A Zn atom (bonded to 4 O; 2.47 Å from the defect) at interstitial H (charge +1; as a hydroxyl; nearest metals Zn at 2.5 Å, Zn at 2.5 Å, Zn at 2.5 Å, Zn at 2.6 Å and Zn at 2.8 Å) in amorphous indium gallium zinc oxide with an atomic ratio of In:Ga:Zn = 5:1:6 was studied in DFT (r2SCAN) (remark: not checked against measurements; a learned potential made the glass; includes a lasting rearrangement of the glass; without the cell's charged background, about 0.2 eV higher per unit of positive charge; with the core hole its sign may differ), where its initial-state Zn 1s binding energy relative to the average for zinc in the defect-free film equals 0.05 eV and its initial-state Zn 1s core-level shift (CLS) from the same atom's binding energy in the pristine structure equals 0.13 eV.